DFT results

At the SevenNet-0 (machine-learned potential) level, CaLaPt2As2 in P-3m1 shows a volume per atom of 22.3 Å3/atom.

According to DFT-HSE06, TaMoN2 in Pmn21, #31 (remark: doubtful: it includes the strain energy of another functional's geometry) has a formation energy from the elements of -0.44 eV atom⁻¹.

At the DFT-r2SCAN level, Ag2Ge in P-1, #2 shows a volume per atom of 17.6 Å3/atom.

At the DFT-r2SCAN level, Ti2WCu in Fm-3m, #225 shows an electron-phonon coupling constant λ of 0.319 and an electron mean free path at 300 K of 5.958 nm.